Simulation summary

Compound & Space group & Functional & Field gradient Vzz (Sr) [×10²¹ V/m²] & Field gradient's asymmetry (Sr) & Quadrupole coupling size (Sr) [MHz] & Highest NQR line (Sr) [MHz] & Field gradient Vzz (Sn) [×10²¹ V/m²] & Field gradient's asymmetry (Sn) \\
\hline
VSnSr$_2$O$_6$ & P2$_1$/c & r2SCAN+U & -3.44 & 0.38 & 25.3 & 4.18 & 8.15 & 0.23 \\